Computed values

We ran DFT-r2SCAN on TaNbC (space group P3m1) and found that its elongation of the equilibrium shape is 1, its flatness of the equilibrium shape is 1.03, its mean surface energy of the equilibrium shape is 2.75 J/m², its formation energy of a 5 nm particle is -0.320 eV per atom and its sphericity of the equilibrium shape is 0.89. When tetragonal Cr3Mo4 (space group I4/mmm) is calculated with DFT-r2SCAN, the elongation of the equilibrium shape is 1, the flatness of the equilibrium shape is 1.1, the mean surface energy of the equilibrium shape is 2.76 J/m² and the formation energy of a 5 nm particle is 0.459 eV per atom. When chalcopyrite GaCuS2 is calculated with DFT-r2SCAN, the elongation of the equilibrium shape is 1.22, the flatness of the equilibrium shape is 1, the share of the equilibrium shape on its main form of face is 39 %, the mean surface energy of the equilibrium shape is 0.58 J/m², the formation energy of a 5 nm particle is -0.624 eV per atom and the sphericity of the equilibrium shape is 0.92. We ran r²SCAN+rVV10 on orthorhombic Au11Ac3 (space group Immm) and found that its elongation of the equilibrium shape is 1.01, its flatness of the equilibrium shape is 1.017, its share of the equilibrium shape on its main form of face is 44 %, its mean surface energy of the equilibrium shape is 1.10 J/m², its formation energy of a 5 nm particle is -0.467 eV per atom and its sphericity of the equilibrium shape is 0.95. We ran DFT-r2SCAN on Y3O (space group R-3c) (remark: with most of the surface rearranged) and found that its elongation of the equilibrium shape is 1.1, its flatness of the equilibrium shape is 1, its mean surface energy of the equilibrium shape is 0.967 J/m², its formation energy of a 5 nm particle is -1.336 eV per atom and its sphericity of the equilibrium shape is 0.94. We ran DFT-r2SCAN on Fe6CoGe (space group R-3m) and found that its elongation of the equilibrium shape is 1, its flatness of the equilibrium shape is 1.07, its mean surface energy of the equilibrium shape is 2.218 J/m², its formation energy of a 5 nm particle is 0.119 eV per atom and its sphericity of the equilibrium shape is 0.97. When rhombohedral MgCaS2 (space group R-3m) is calculated with r²SCAN+rVV10, the elongation of the equilibrium shape is 1, the flatness of the equilibrium shape is 1, the share of the equilibrium shape on its main form of face is 100 %, the mean surface energy of the equilibrium shape is 0.603 J/m², the formation energy of a 5 nm particle is -1.952 eV per atom and the sphericity of the equilibrium shape is 0.81. When tetragonal ScYSb (space group P4/nmm) is calculated with DFT-r2SCAN, the elongation of the equilibrium shape is 1, the flatness of the equilibrium shape is 1.164, the mean surface energy of the equilibrium shape is 0.99 J/m², the formation energy of a 5 nm particle is -0.802 eV per atom and the sphericity of the equilibrium shape is 0.91. When tetragonal La4PbSe3 (space group I4/mmm) is calculated with r²SCAN+rVV10, the elongation of the equilibrium shape is 1.05, the flatness of the equilibrium shape is 1, the mean surface energy of the equilibrium shape is 0.71 J/m², the formation energy of a 5 nm particle is -1.719 eV per atom and the share of the equilibrium shape on {001} is 31.2 %. We ran r²SCAN+rVV10 on rhombohedral Pd2K2Ge (space group R-3m) and found that its elongation of the equilibrium shape is 1, its flatness of the equilibrium shape is 2.81, its share of the equilibrium shape on its main form of face is 54 %, its mean surface energy of the equilibrium shape is 0.32 J/m², its formation energy of a 5 nm particle is -0.164 eV per atom and its sphericity of the equilibrium shape is 0.78. When HfMoN (space group P4/nmm) is calculated with DFT-r2SCAN, the elongation of the equilibrium shape is 1, the flatness of the equilibrium shape is 1.37, the share of the equilibrium shape on its main form of face is 56 %, the mean surface energy of the equilibrium shape is 1.93 J/m², the formation energy of a 5 nm particle is -1.041 eV per atom and the sphericity of the equilibrium shape is 0.81. We ran r²SCAN+rVV10 on hexagonal AlPdTi (space group P63/mmc) and found that its elongation of the equilibrium shape is 1, its flatness of the equilibrium shape is 1.25, its mean surface energy of the equilibrium shape is 1.958 J/m², its formation energy of a 5 nm particle is -0.449 eV per atom and its sphericity of the equilibrium shape is 0.94. We ran r²SCAN+rVV10 on monoclinic AgBa6O2 (space group C2/c) and found that its elongation of the equilibrium shape is 1.11, its flatness of the equilibrium shape is 1.03, its share of the equilibrium shape on its main form of face is 17 %, its mean surface energy of the equilibrium shape is 0.389 J/m², its formation energy of a 5 nm particle is -1.120 eV per atom and its sphericity of the equilibrium shape is 0.95. When hexagonal InSc3N2 (space group P63/mmc) is calculated with r²SCAN+rVV10, the elongation of the equilibrium shape is 1.27, the flatness of the equilibrium shape is 1, the share of the equilibrium shape on its main form of face is 41 %, the mean surface energy of the equilibrium shape is 1.72 J/m², the formation energy of a 5 nm particle is -1.482 eV per atom and the sphericity of the equilibrium shape is 0.93. When orthorhombic AuNa2Sb (space group Cmcm) is calculated with r²SCAN+rVV10, the elongation of the equilibrium shape is 1.49, the flatness of the equilibrium shape is 1.13, the share of the equilibrium shape on its main form of face is 42 %, the mean surface energy of the equilibrium shape is 0.52 J/m², the formation energy of a 5 nm particle is -0.400 eV per atom and the sphericity of the equilibrium shape is 0.896. We ran DFT-r2SCAN on hexagonal Nb5Ge3B (space group P63/mcm) and found that its elongation of the equilibrium shape is 1.04, its flatness of the equilibrium shape is 1, its share of the equilibrium shape on its main form of face is 36 %, its mean surface energy of the equilibrium shape is 2.114 J/m², its formation energy of a 5 nm particle is -0.379 eV per atom and its sphericity of the equilibrium shape is 0.96. When δ′-Ti2N (space group I41/amd) is calculated with DFT-r2SCAN, the elongation of the equilibrium shape is 1.01, the flatness of the equilibrium shape is 1, the share of the equilibrium shape on its main form of face is 53.6 %, the mean surface energy of the equilibrium shape is 2.18 J/m², the formation energy of a 5 nm particle is -1.205 eV per atom and the sphericity of the equilibrium shape is 0.87. When orthorhombic Sc5Te2 (space group Cmcm) is calculated with r²SCAN+rVV10, the elongation of the equilibrium shape is 1.1, the flatness of the equilibrium shape is 1.05, the share of the equilibrium shape on its main form of face is 36 %, the mean surface energy of the equilibrium shape is 1.10 J/m², the formation energy of a 5 nm particle is -0.575 eV per atom and the sphericity of the equilibrium shape is 0.95. We ran r²SCAN+rVV10 on tetragonal InRbTe2 (space group I4/mcm) and found that its elongation of the equilibrium shape is 1.64, its flatness of the equilibrium shape is 1, its share of the equilibrium shape on its main form of face is 45 %, its mean surface energy of the equilibrium shape is 0.34 J/m², its formation energy of a 5 nm particle is -0.797 eV per atom and its sphericity of the equilibrium shape is 0.93. When tetragonal Bi4Sc5Se (space group I4/mmm) is calculated with r²SCAN+rVV10, the elongation of the equilibrium shape is 1, the flatness of the equilibrium shape is 1, the share of the equilibrium shape on its main form of face is 67 %, the mean surface energy of the equilibrium shape is 0.585 J/m², the formation energy of a 5 nm particle is -0.886 eV per atom and the sphericity of the equilibrium shape is 0.81. When Sr2Pt6Al (space group C2/m) is calculated with r²SCAN+rVV10, the elongation of the equilibrium shape is 1.02, the flatness of the equilibrium shape is 1.219, the share of the equilibrium shape on its main form of face is 26 %, the mean surface energy of the equilibrium shape is 1.44 J/m², the formation energy of a 5 nm particle is -0.554 eV per atom and the sphericity of the equilibrium shape is 0.94. When tetragonal GaAc5Te4 (space group I4/m) is calculated with DFT-r2SCAN, the elongation of the equilibrium shape is 1, the flatness of the equilibrium shape is 1.002, the share of the equilibrium shape on its main form of face is 42 %, the mean surface energy of the equilibrium shape is 0.51 J/m², the formation energy of a 5 nm particle is -1.417 eV per atom and the sphericity of the equilibrium shape is 0.84. We ran r²SCAN+rVV10 on CdI2-type ZrTe2 and found that its elongation of the equilibrium shape is 1, its flatness of the equilibrium shape is 3.25, its share of the equilibrium shape on its main form of face is 54 %, its mean surface energy of the equilibrium shape is 0.35 J/m², its formation energy of a 5 nm particle is -0.946 eV per atom and its sphericity of the equilibrium shape is 0.74. We ran r²SCAN+rVV10 on orthorhombic Tl5Ca6 (space group Immm) and found that its elongation of the equilibrium shape is 1.02, its flatness of the equilibrium shape is 1.014, its share of the equilibrium shape on its main form of face is 38 %, its mean surface energy of the equilibrium shape is 0.73 J/m², its formation energy of a 5 nm particle is -0.302 eV per atom and its sphericity of the equilibrium shape is 0.94. We ran DFT-r2SCAN on orthorhombic RhLa4LiO8 (space group Cmmm) and found that its elongation of the equilibrium shape is 1.04, its flatness of the equilibrium shape is 1.27, its share of the equilibrium shape on its main form of face is 85 %, its mean surface energy of the equilibrium shape is 0.784 J/m², its formation energy of a 5 nm particle is -2.926 eV per atom and its sphericity of the equilibrium shape is 0.88. We ran DFT-r2SCAN on Zr3ZnN (space group Cmcm) and found that its elongation of the equilibrium shape is 1, its flatness of the equilibrium shape is 1.14, its share of the equilibrium shape on its main form of face is 26 %, its mean surface energy of the equilibrium shape is 1.916 J/m², its formation energy of a 5 nm particle is -0.753 eV per atom and its sphericity of the equilibrium shape is 0.95. When orthorhombic CaLiN (space group Pnma) is calculated with r²SCAN+rVV10, the elongation of the equilibrium shape is 1.087, the flatness of the equilibrium shape is 1.04, the share of the equilibrium shape on its main form of face is 51 %, the mean surface energy of the equilibrium shape is 0.95 J/m², the formation energy of a 5 nm particle is -0.698 eV per atom and the sphericity of the equilibrium shape is 0.88. We ran r²SCAN+rVV10 on monoclinic ZrTe3 (space group P21/m) and found that its elongation of the equilibrium shape is 1.88, its flatness of the equilibrium shape is 1.65, its share of the equilibrium shape on its main form of face is 43 %, its mean surface energy of the equilibrium shape is 0.33 J/m², its formation energy of a 5 nm particle is -0.740 eV per atom and its sphericity of the equilibrium shape is 0.80. We ran DFT-r2SCAN on trigonal GaVTiN (space group P-3m1) and found that its elongation of the equilibrium shape is 1.47, its flatness of the equilibrium shape is 1, its share of the equilibrium shape on its main form of face is 50 %, its mean surface energy of the equilibrium shape is 1.94 J/m², its formation energy of a 5 nm particle is -0.897 eV per atom and its sphericity of the equilibrium shape is 0.92. When MnCo5Ge2 (space group I4/mmm) is calculated with DFT-r2SCAN, the elongation of the equilibrium shape is 1.012, the flatness of the equilibrium shape is 1, the share of the equilibrium shape on its main form of face is 52 %, the mean surface energy of the equilibrium shape is 1.42 J/m², the formation energy of a 5 nm particle is 0.112 eV per atom and the sphericity of the equilibrium shape is 0.89. We ran optB86b-vdW on orthorhombic Si2Se (space group Cmcm) and found that its elongation of the equilibrium shape is 1.15, its flatness of the equilibrium shape is 4.173, its share of the equilibrium shape on its main form of face is 71 %, its mean surface energy of the equilibrium shape is 0.39 J/m², its formation energy of a 5 nm particle is -0.047 eV per atom and its sphericity of the equilibrium shape is 0.64. When tetragonal In3CuSb2Te2 (space group P-4m2) is calculated with r²SCAN+rVV10, the elongation of the equilibrium shape is 1, the flatness of the equilibrium shape is 1.43, the share of the equilibrium shape on its main form of face is 40 %, the mean surface energy of the equilibrium shape is 0.49 J/m², the formation energy of a 5 nm particle is -0.128 eV per atom and the sphericity of the equilibrium shape is 0.92.